Computed values

When CaAg2SiS4 [I-42m] is calculated with PET-OMAD-S (machine-learned potential), the lowest zone-centre optic mode frequency (negative when imaginary) is 36.04 1/cm.
We ran DFT (PBEsol) on tetragonal Sc2As [P4/nmm] and found that its lowest zone-centre optic mode frequency (negative when imaginary) is 120.7 1/cm, its phonon-limited basal-plane resistivity at 300 K is 26.44 uOhm cm, its phonon resistivity ρph parallel to c at T = 300 K is 186.8 uOhm cm, its electron-phonon mass enhancement parameter λ is 0.277 and its 300 K electron mean free path is 4.575 nm.
When trigonal Pt3Ag2Cu [P-3m1] is calculated with PET-OMAD-S (machine-learned potential), the lowest zone-centre optic mode frequency (negative when imaginary) is 31.23 1/cm.
When ZrWSSe3 [P3m1] is calculated with r²SCAN+rVV10, the lowest zone-centre optic mode frequency (negative when imaginary) is 21.12 1/cm.
We ran HSEsol on rhombohedral SrC6 [R-3m] and found that its lowest zone-centre optic mode frequency (negative when imaginary) is 87.06 1/cm.
When rhombohedral In2Ga3As2Sb3 [R3m] ((10-10) biaxial strain, ε = +1%) is calculated with DFT (r2SCAN), the lowest zone-centre optic mode frequency (negative when imaginary) is 30.98 1/cm.
We ran MACE-MPA-0+D3(BJ) (machine-learned potential) on Ga3AlAs2Sb2 [Pmm2] and found that its lowest zone-centre optic mode frequency (negative when imaginary) is 53.17 1/cm.
We ran DFT (PBEsol) on tetragonal Cu2MnSiSe4 [I-42m] (fixed Cu2CdSiSe4 cell) and found that its lowest zone-centre optic mode frequency (negative when imaginary) is 56.50 1/cm.
We ran PET-OMat-S (machine-learned potential) on ScRhPt2 [P4/mmm] (-2% uniaxial strain along [100]) and found that its lowest zone-centre optic mode frequency (negative when imaginary) is 115.2 1/cm.
When cubic Sc3ZnO [Pm-3m] is calculated with DFT (PBEsol), the lowest zone-centre optic mode frequency (negative when imaginary) is 142.9 1/cm, the electron-phonon mass enhancement parameter λ is 0.187 and the 300 K electron mean free path is 10.07 nm.
We ran DFT (r2SCAN) on monoclinic RbTlTeSe4 [Cm] (fixed KTlTeSe4 cell) and found that its lowest zone-centre optic mode frequency (negative when imaginary) is 32.57 1/cm.
We ran DFT (r2SCAN) on Hg2Zn3Se4Te [R3m] (+0.5% biaxial strain in the (0001) plane) and found that its lowest zone-centre optic mode frequency (negative when imaginary) is 17.14 1/cm.
When trigonal HgSe [P3221] (under uniaxial strain of -2.25% in the [1-100] direction, other dimensions fixed) is calculated with DFT (PBEsol), the lowest zone-centre optic mode frequency (negative when imaginary) is 28.00 1/cm.
As measured, unstrained BaGeO3 (hexagonal) has a refractive index of 1.726 (at 589 nm, greatest principal value). We ran DFT (PBEsol) on rhombohedral BaGeO3 [R-3] ((11-20) biaxial strain, ε = +0.5%) and found that its lowest zone-centre optic mode frequency (negative when imaginary) is 92.40 1/cm, its ⟨ε∞⟩ is 4.216 and its n∞ (orientational average) is 2.053.
When Sc2PtAg [P4/mmm] is calculated with MACE-MPA-0 (machine-learned potential), the lowest zone-centre optic mode frequency (negative when imaginary) is 72.22 1/cm.
We ran SOGGA on LaAgMgCd4 [P4/mmm] and found that its lowest zone-centre optic mode frequency (negative when imaginary) is 26.36 1/cm.
We ran GAM on In4N2PSb [P3m1] (-1% biaxial strain in the (0001) plane) and found that its lowest zone-centre optic mode frequency (negative when imaginary) is 30.96 1/cm.
We ran DFT (PBEsol) on ReAlSn [I4mm] and found that its lowest zone-centre optic mode frequency (negative when imaginary) is 153.1 1/cm.
We ran MACE-MPA-0 (machine-learned potential) on cubic ZrAgZn2 [F-43m] and found that its lowest zone-centre optic mode frequency (negative when imaginary) is 125.7 1/cm.
When orthorhombic TiCuZnIn [Pmmm] is calculated with DFT (PBEsol), the lowest zone-centre optic mode frequency (negative when imaginary) is 79.49 1/cm.
When tetragonal Na2SrBiF [P4/mmm] is calculated with DFT (LDA), the lowest zone-centre optic mode frequency (negative when imaginary) is 70.91 1/cm.
We ran SevenNet-l3i5 (machine-learned potential) on trigonal Fe2Si [P-3m1] ((0001) biaxial strain, ε = +1%) and found that its lowest zone-centre optic mode frequency (negative when imaginary) is 145.1 1/cm.
When orthorhombic Ta3AlC [Cmcm] is calculated with DFT (r2SCAN), the lowest zone-centre optic mode frequency (negative when imaginary) is 91.40 1/cm.
When hexagonal CaCdOS [P63mc] is calculated with MACE-MPA-0+D3(BJ) (machine-learned potential), the lowest zone-centre optic mode frequency (negative when imaginary) is 44.57 1/cm.
When orthorhombic Mg3TaN3 [Cmcm] ((100) plane strained biaxially by +2%, remaining dimensions unchanged) is calculated with MACE-MPA-0 (machine-learned potential), the lowest zone-centre optic mode frequency (negative when imaginary) is 34.28 1/cm.
When TiBr2 [R3m] is calculated with optB88-vdW, the lowest zone-centre optic mode frequency (negative when imaginary) is 117.7 1/cm.
When C2HgN2 [I-42d] (at 2 GPa) is calculated with HSE06+D3(BJ), the lowest zone-centre optic mode frequency (negative when imaginary) is 40.24 1/cm.
We ran DFT (PBEsol) on trigonal Pb2SnSSe2 [P-3m1] and found that its lowest zone-centre optic mode frequency (negative when imaginary) is 46.88 1/cm.
We ran DFT (LDA) on cubic Sr3PCl3 [Pm-3m] and found that its lowest zone-centre optic mode frequency (negative when imaginary) is 56.34 1/cm.
We ran GAM on cubic NiSi2 [Fm-3m] and found that its lowest zone-centre optic mode frequency (negative when imaginary) is 367.0 1/cm.
We ran PET-OMat-S (machine-learned potential) on NbNi5 [P-62m] and found that its lowest zone-centre optic mode frequency (negative when imaginary) is 146.3 1/cm.
We ran HISS on cubic CaPdAg4 [F-43m] and found that its lowest zone-centre optic mode frequency (negative when imaginary) is 35.36 1/cm.